{"compound": "cubic BN", "system": "nitrogen vacancy defect, charge +2, spin 1/2, about Td symmetry, nucleus: B with 4 N at 1.55 to 1.57 Å, 2.57 Å from the atom with the most spin, mean of 12 alike", "method": "hybrid DFT (HSE06)", "remark": "in a test radical the isotropic part was over 25% off the all-electron value", "boron-11 hyperfine tensor eigenvalue closest to zero [MHz]": 1.81, "middle ¹¹B hyperfine tensor eigenvalue (ordered by magnitude) [MHz]": 1.85, "largest-magnitude principal value of the ¹¹B hyperfine tensor [MHz]": 3.85, "part of the ¹¹B hyperfine constant a_iso due to core-electron spin polarization [MHz]": -0.15}